Calculations on C7H7BrN2O (P-1) with r2SCAN + SOC yield a valence spin splitting of 0.00 meV, a valence spin splitting coefficient α of 0.00 eV Å, a conduction spin splitting of 0.00 meV and a conduction spin splitting coefficient α of 0.00 eV Å.

With r2SCAN+U, we obtain for U₂(C₂O₄)F₆·2H₂O (#15) a field gradient Vzz (C) of 3.61 ×10²¹ V/m² and a field gradient's asymmetry (C) of 0.29.

Calculations on As₃BiP₂Y₆ (#12) with r2SCAN+rVV10 yield a plasma frequency of 1.81 eV, a rms Fermi velocity of 5.51 ×10⁵ m/s, a resistivity times mean free path of 86.6 ×10⁻¹⁶ Ω m², a lowest plasma frequency of 1.70 eV, a highest plasma frequency of 1.94 eV and a resistivity times mean free path along best axis of 76.2 ×10⁻¹⁶ Ω m².

Calculations on N₆Rb₂Re₂Th (#12) with HSE yield a theoretical band gap of 2.14 eV.

With r2SCAN+U+rVV10, we obtain for Br₂Co₅O₁₂Te₄ (#15) a hole mass (at 3° from the normal to the ab plane) of 3.3 m_e, a hole mass (along b) of 6.2 m_e and a hole mass (at 3° from a) of 33 m_e.

Calculations on Pd3S2 (R32) with r²SCAN yield a colour CIELAB (L*) of 80, a colour CIELAB (a*) of 2, a colour CIELAB (b*) of 5 and a colour CIELAB (C*) of 5.

With r²SCAN, we obtain for B₄MoY (#55) a nearest neighbours (B–B) of 1.76 Å, a nearest neighbours (Mo–B) of 2.36 Å and a nearest neighbours (Y–B) of 2.67 Å.

Calculations on Ir₂La₂Y₃ (#12) with r²SCAN yield an elastic constant (C11) of 65.5 GPa, an elastic constant (C12) of 34.2 GPa, an elastic constant (C13) of 25.0 GPa, an elastic constant (C22) of 92.2 GPa, an elastic constant (C23) of 29.9 GPa and an elastic constant (C33) of 78.3 GPa.

Calculations on BiRb₂Se₄Y (#10) with r2SCAN shifted to the HSE06 gap + SOC yield a refractive index at 589 nm (nearly perpendicular to the ab plane) of 2.81, a refractive index at 589 nm (at 6° from a) of 3.31 and a refractive index at 589 nm (along b) of 3.42.

With r²SCAN, we obtain for LaNi2SbN (Cmcm) a volume of 16.3 Å³ per atom.

Calculations on Cu₄FeNi₃ (#12) with r²SCAN yield a net magnetic moment of 0.00 μB per atom.

With r²SCAN, we obtain for V6MoRh (Cmmm) a plasma frequency of 5.08 eV, a rms Fermi velocity of 4.20 ×10⁵ m/s, a resistivity times mean free path of 8.81 ×10⁻¹⁶ Ω m², a lowest plasma frequency of 4.85 eV, a highest plasma frequency of 5.47 eV and a resistivity times mean free path along best axis of 8.10 ×10⁻¹⁶ Ω m².